{"formula": "am-InGaZnO4", "case": "metal atom (of those within 4 Å) whose 1s level changes most at an O vacancy (charge +2)", "xc": "LAK ΔSCF on r2SCAN geometries", "remark": "not checked against measurements; a learned potential made the glass; without the cell's charged background, about 0.2 eV higher per unit of positive charge; some sites include a lasting rearrangement of the glass", "Zn 2p BE shift vs. the defect-free film's Zn mean (average of the 20 sites with 4 O as bonded neighbors) [eV]": 0.36}